Computed values

HSE predicts that K3TaSeTe3 (space group #160) has a unit-cell edge length a of 12.30 Å and a cell length c of 7.095 Å.